Computed values

r2SCAN meta-GGA run on Na3CuTa4O12 in R3 finished: minimum matching area on Si(001) within 2% lattice mismatch = 59 Å², in-plane strain for the best simple epitaxial match to the silicon (001) substrate = 1.5 %
r²SCAN+rVV10 with HSE06 band edges run on cubic NaBr(100) on a tetragonal Ca4Bi2O(001) substrate finished: valence band offset of the film with respect to the substrate = -4.04 eV, conduction band offset of the film with respect to the substrate = 0.370 eV